First-principles data

SrVO₃ (No. 63); HSE06; largest unsigned sphere-projected magnetic moment among vanadium sites 0.73 Bohr magnetons
C₁₄H₁₂CuN₆NiO₂ (No. 15); HSE06; largest unsigned sphere-projected magnetic moment among copper sites 0.76 Bohr magnetons
CoMnSeO₆ (No. 15); HSE06; largest unsigned sphere-projected magnetic moment among manganese sites 3.44 Bohr magnetons
KAg₂(SeO₃)₂ (No. 2); HSE06; largest unsigned sphere-projected magnetic moment among silver sites 0.23 Bohr magnetons; largest unsigned sphere-projected magnetic moment among oxygen sites 0.16 Bohr magnetons